Simulation summary

compound	case	theory	remark	result
elementary step SiH2I2* + * → SiHI2* + H* on CoSi2(111) with Si termination	-	optB88-vdW//rev-vdW-DF2	the same calculation in rev-vdW-DF2 missed its lab check; the saddle is mainly another motion than the bond's breaking	activation energy (Ea) relative to the adsorbed reactant state 0.37 eV; apparent activation barrier, referenced to the gas-phase reactant -0.26 eV
wurtzite AlN	germanium substituting for nitrogen, charge 0, spin 1/2, about C1 symmetry, nucleus: Al with 3 N at 1.88 to 1.89 Å and 1 Ge at 2.26 Å, 2.26 Å from the atom with the most spin	r2SCAN on HSE06 geometries	the isotropic part lacks core polarization	²⁷Al isotropic hyperfine coupling constant -14.7 MHz; axial part b of the aluminum-27 hyperfine interaction (A∥ = A_iso + 2b) 0.53 MHz